Calculated properties

tetragonal ordered LaPd2Ga0.5Al1.5 (P-4m2, tetragonal) was studied in r2SCAN, where its C11 equals 155.1 GPa, its C12 equals 60.55 GPa, its C13 equals 92.05 GPa, its C33 equals 134.8 GPa and its C44 equals 21.82 GPa.
Within SevenNet-l3i5 (machine-learned potential), Pd8CuNiIn6 (I4/mmm) is found to have a C11 of 169.0 GPa, a C12 of 80.98 GPa, a C13 of 122.3 GPa, a C33 of 156.1 GPa and a C44 of 32.46 GPa.
double perovskite WCoBa2O6 was studied in SevenNet-l3i5 (machine-learned potential), where its C11 equals 88.84 GPa, its C12 equals 138.7 GPa and its C44 equals 69.28 GPa.
Within PET-OMat-S (machine-learned potential), cubic PtBr2 (Pa-3, cubic) (same cell size and shape as PdBr2) is found to have a C11 of -180.9 GPa, a C12 of 192.2 GPa and a C44 of -6.44 GPa.
Within PBEsol, tetragonal BaNa2SiSe4 (I-42m, tetragonal) is found to have a C11 of 58.88 GPa, a C12 of 17.81 GPa, a C13 of 17.83 GPa, a C33 of 46.17 GPa and a C44 of 11.63 GPa.
Within PET-OMat-S (machine-learned potential), rhombohedral Nb2ZrSiC4 (R3m, rhombohedral) is found to have a C11 of 177.4 GPa, a C12 of 410.1 GPa, a C13 of 149.8 GPa, a C33 of 441.7 GPa and a C44 of -576.4 GPa.
Within LDA, ScAlO3 (P63/mmc) (remark: doubtful: the cell is unstable against strain in DFT) is found to have a C11 of 272.4 GPa, a C12 of 283.5 GPa, a C13 of 79.31 GPa, a C33 of 320.3 GPa and a C44 of 77.68 GPa.
tetragonal Mg2SiO4 (I4/mmm, tetragonal) was studied in MACE-MPA-0 (machine-learned potential), where its C11 equals 298.7 GPa, its C12 equals 117.7 GPa, its C13 equals 137.5 GPa, its C33 equals 314.0 GPa and its C44 equals -144.2 GPa.
Within PET-OMat-S (machine-learned potential), rhombohedral TlMoF6 (R-3, rhombohedral) is found to have a C11 of 5.78 GPa, a C12 of 6.65 GPa, a C13 of 2.84 GPa, a C33 of 5.35 GPa and a C44 of -8.71 GPa.
Within r²SCAN+D3(BJ), tetragonal MgGeO2 (I4mm, tetragonal) (remark: doubtful: the cell is unstable against strain in DFT) is found to have a C11 of 112.6 GPa, a C12 of 139.2 GPa, a C13 of 45.01 GPa, a C33 of 118.3 GPa and a C44 of 23.96 GPa.
Within PET-OMat-S (machine-learned potential), Co2Mg3 (P-3m1) (on the lattice of Co2In3) is found to have a C11 of -104.9 GPa, a C12 of 238.7 GPa, a C13 of 24.02 GPa, a C33 of 83.92 GPa and a C44 of -12.55 GPa.
rhombohedral GeSb3 (R-3m, rhombohedral) was studied in PET-MAD-S 1.6 (machine-learned potential), where its C11 equals 88.24 GPa, its C12 equals 29.69 GPa, its C13 equals 20.16 GPa, its C33 equals 26.48 GPa and its C44 equals -0.19 GPa.